First-principles data

When cadmium substituting for copper in delafossite YCuO2 (#166) (1 in 7) is calculated with DFT (r2SCAN), the lattice constant a is 3.513 Å, the lattice constant c is 17.38 Å, the mean distance from the doped site to its 2 nearest neighbours is 2.196 Å and the change in volume per atom is 1.130 %.
When Nb2TiMoC4 (#119) is calculated with DFT (r2SCAN), the density of states within about 0.2 eV of the Fermi level is 0.395 states/eV per atom.
We ran HSE03 on the (11-20) NbV2C2 surface (#166) (6.0 Å film) and found that its calculated band gap is 0.00 eV.
When the neutral scandium vacancy in ScFeGe (#129) (24-atom cell) is calculated with HSE12s, the density of states within about 0.4 eV of the Fermi level is 0.321 states/eV per atom, the spin polarisation near the Fermi level is -42.01 %, the net spin moment of the cell is 24.05 μB and the largest spin moment on one atom is 3.411 μB.
We ran DFT (PBEsol) on the neutral aluminum vacancy (site 3 of 5) in Ag3Al5 (#1) (32-atom cell) (remark: doubtful) and found that its density of states within about 0.4 eV of the Fermi level is 0.342 states/eV per atom.
We ran r²SCAN+rVV10 on Al substituting for W (site 1 of 2) in NbW2MoTe8 (P3m1) (1 in 6) and found that its lattice constant a is 3.604 Å, its lattice constant c is 28.17 Å, its mean distance from the doped site to its 6 nearest neighbours is 2.804 Å and its change in volume per atom is 1.208 %.
We ran PBEsol+DMFT on BaLaNiRuO6 (#82) and found that its largest lasting moment of a d shell in the paramagnet is 2.447 μB and its largest instantaneous moment of a d shell is 2.744 μB.
When ScIn3GaN5 (R3m) is calculated with HISS, the mean electron mass is 0.20 electron masses.
When the (110) surface of NbMnFeAl (F-43m) (10.4 Å film) is calculated with TASK, the net moment is 1.15 μB per atom.
When platinum substituting for arsenic in CdAs2 (#98) (1 in 16) is calculated with DFT (r2SCAN), the substitution energy is 1.48 eV.
When Co5NiAg2 (#8) is calculated with DFT (PBEsol), the density of states within about 0.4 eV of the Fermi level is 1.056 states/eV per atom, the spin polarisation near the Fermi level is -67.23 % and the largest spin moment on one atom is 1.700 μB.
We ran DFT (r2SCAN) on C substituting for N (site 2 of 8) in InAlN2 (Pm) (6.25% C) (remark: doubtful: the k-mesh, or the interpolation on it, may be too coarse) and found that its net spin moment of the cell is 0.498 μB and its largest spin moment on one atom is 0.180 μB.